First-principles data

With r²SCAN with HSE06 band edges, we obtain for B vacancy in Ag2GaBS4 [I-4] an ε(+/2+) − E_v of 0.16 eV, an E_c − ε(+/2+) of 2.66 eV, an ε(-/+) − E_v of 0.70 eV, an E_c − ε(-/+) of 2.12 eV, an ε(3-/-) − E_v of 1.38 eV and an E_c − ε(3-/-) of 1.44 eV.

With DFT-r2SCAN, we obtain for a monoclinic LiBa2ReN4(100) slab [#11] (outermost layer 2 N, subsurface Ba, from the bulk band edges) a CBM depth below vacuum of 2.30 eV.

Calculations on a rhombohedral ordered GeTe0.5Se0.5(0001) slab [#166] (outermost layer a half-occupied layer of Ge, subsurface Se and, on the other side, outermost layer a half-occupied layer of Ge, subsurface Te) with DFT-r2SCAN yield a mean tensile surface stress τ (in-plane average) of -0.1 N/m.

With r²SCAN+rVV10 with HSE06 band edges, we obtain for copper at the cadmium position in CdTe (at the chemical potential limit most favorable to the defect) (remark: further charges may be stable) a defect formation energy ΔH_D,q (q = 0, E_F = E_V) of 0.57 eV and a defect formation energy ΔH_D,q (q = -1, E_F = E_V) of 1.09 eV.

With DFT-HSE06, we obtain for a monoclinic Na2CO3(101) slab (outermost layer NaCO2, subsurface O, from the bulk band edges) an E_vac − E_VBM of 5.87 eV.

With r²SCAN+rVV10 with HSE06 band edges, we obtain for a selenium vacancy in monoclinic In3SbSe6 [#11] (Wyckoff site 2e at 0.64, 0.25, 0.06, growth conditions giving the lowest defect formation energy) (remark: further charges may be stable; By its imaginary polar vibration the perfect crystal would distort at 0 K, and these numbers are for the undistorted form) a formation energy (E_F = E_g/2) of 0.36 eV.

Calculations on lanthanum at the barium position in orthorhombic Ba2Si [#62] (on the 4c site with fractional coordinates (0.15, 0.25, 0.58)) with DFT-HSE06 (remark: further charges may be stable) yield an ε(0/+) − E_v of 0.30 eV and an E_c − ε(0/+) of 0.00 eV.

Calculations on O vacancy in CaTe3O8 [C2/c] (site 8f at 0.1 0.24 0.12) with DD-RSH-CAM (remark: From another starting structure this defect rearranged the whole cell, so a lower form exists, its energies are upper limits, and its levels may be wrong) yield an ε(0/2+) − E_v of 1.87 eV and an E_c − ε(0/2+) of 2.79 eV.